DFT results

| Compound | Space group | System | Functional | Result | measured |
|---|---|---|---|---|---|
| CH7N7O4 | Pc | +1.5% biaxial strain in the (001) plane, other dimensions held | r2SCAN+D3(BJ) | strain energy 0.517 meV/atom; average in-plane stress (tensile positive) 0.578 GPa | - |
| tetragonal CoGe2 | I4/mmm, tetragonal | - | HSE | computed band gap 0.00 eV | CoGe2 (phase not stated): band gap = 0 eV (metallic, no gap) |